First-principles data

strontium iridium oxide Sr3Ir2O7 (P2/c, monoclinic), Mössbauer hyperfine parameters of 193Ir
functional: DFT (r2SCAN)
δ(Ir) relative to metallic Ir: -1.24 mm/s

CaCu2AlSi (Imm2)
functional: DFT (r2SCAN)
product of resistivity and electron mean free path along the least favourable axis: 14.4 ×10⁻¹⁶ Ω m²

Ba-Rh-In compound Ba3Rh3In (Cmcm, orthorhombic)
functional: DFT (r2SCAN)
elastic tensor component C11: 86.2 GPa
elastic tensor component C12: 35.8 GPa
elastic tensor component C13: 38.4 GPa
elastic tensor component C22: 59.0 GPa
elastic tensor component C23: 36.3 GPa
elastic tensor component C33: 74.9 GPa

Zr6Bi2As (P-62m)
functional: DFT (r2SCAN)
shear modulus: 48.1 GPa
elastic modulus: 126 GPa
negative ratio of transverse to axial strain: 0.31
mass density: 8.51 g/cc
bulk modulus: 112 GPa
elastic anisotropy (universal index): 0.24